{"compound": "Rb₂KPaCl₈", "space_group": "P2/m, no. 10", "method": "r2SCAN+rVV10", "occupied Pa 5f band center relative to the valence band maximum [eV]": -3.26, "Cl 3p orbital occupancy per atom": 5.4, "occupied Cl 3p band center relative to the valence band maximum [eV]": -2.80}
{"compound": "C₁₂H₁₂Cl₂CuN₄O₁₀", "space_group": "P1̄, no. 2", "method": "r2SCAN+rVV10", "heat of formation [eV/atom]": -0.2}
{"compound": "La₂Ni₅Zn₅", "space_group": "Pmmm, no. 47", "method": "r²SCAN", "Im ε_inter at ħω = 0.5 eV": 89, "Im ε_inter at ħω = 0.75 eV": 47, "Im ε_inter at ħω = 1 eV": 32, "Im ε_inter at ħω = 1.25 eV": 25, "Im ε_inter at ħω = 1.5 eV": 20, "Im ε_inter at ħω = 2 eV": 17}
{"compound": "Ga₂GeSe", "space_group": "I4̄2d, no. 122", "method": "r²SCAN", "closest Ga–Ge contact distance [Å]": 2.42, "closest Ga–Se contact distance [Å]": 2.56}
{"compound": "Sr6AsP2N", "space_group": "P21/c", "method": "r2SCAN+rVV10", "As 4s orbital occupancy per atom": 1.8, "occupied As 4s band center relative to the valence band maximum [eV]": -8.91, "As 4p orbital occupancy per atom": 4.9, "occupied As 4p band center relative to the valence band maximum [eV]": -0.75, "P 3p orbital occupancy per atom": 4.9, "occupied P 3p band center relative to the valence band maximum [eV]": -1.07}
{"compound": "CaW(PO₄)₂", "space_group": "C2/m, no. 12", "method": "r2SCAN+U", "splitting between the top valence band and the next same-spin band [eV]": 0.59}
{"compound": "FrFe₂Se₃", "space_group": "Cmcm, no. 63", "method": "r2SCAN+rVV10 shifted to the HSE06 gap", "long-wavelength refractive index": 2.51, "optical permittivity ε_opt": 6.32, "index of refraction at 589 nm": 2.99, "long-wavelength refractive-index anisotropy": 0.371, "optical anisotropy Δn (589 nm)": 0.627, "direct-transition absorption onset at α = 1 × 10⁴ cm⁻¹ [eV]": 2.30}
{"compound": "LaNb₂Ge₂", "space_group": "I4/mmm, no. 139", "method": "r²SCAN", "Im ε_inter at ħω = 0.5 eV": 19, "Im ε_inter at ħω = 0.75 eV": 20, "Im ε_inter at ħω = 1 eV": 17, "Im ε_inter at ħω = 1.25 eV": 22, "Im ε_inter at ħω = 1.5 eV": 27, "Im ε_inter at ħω = 2 eV": 24}